Computed values

Formula & Case & Theory & Remark & BE(Ge 3d5/2) relative to E$_{vac}$ of the surface prior to adsorption (single-line experimental calibration) [eV] & Ge 3d5/2 binding energy shift relative to the substrate peak [eV] \\
\hline
bare Si$_{0.5}$Ge$_{0.5}$(100) slab with surface dimers buckled in a p(2 × 2) pattern & surface Ge atom (bonded to 2 Si and Ge, and to Al of the adsorbate; 0.4 Å below the adsorbate-free surface's top heavy atom) beside reacted AlMe2Cl (split into CH3AlCl (on Ge and Si) and CH3 (on Si)), coverage 0.82 per nm² & PBEsol ΔSCF on r2SCAN+rVV10 geometries & its lab check passed, but had no case like this; one random arrangement of the alloy; a 3p hole stands in for the 3d one; other products may be lower & 34.02 & 0.09 \\
bare Ge(100), with buckled dimers (p(2×2)) & surface Ge atom (bonded to 3 Ge, and to W of the adsorbate; 0.5 Å below the adsorbate-free surface's top heavy atom) beside intact adsorbed WF6, coverage 0.78 per nm² & PBEsol ΔSCF on r2SCAN+rVV10 geometries & its lab check passed, but had no case like this; partly dissociated, with a bond stretched by over 18%; a 3p hole stands in for the 3d one & 33.61 & -0.21 \\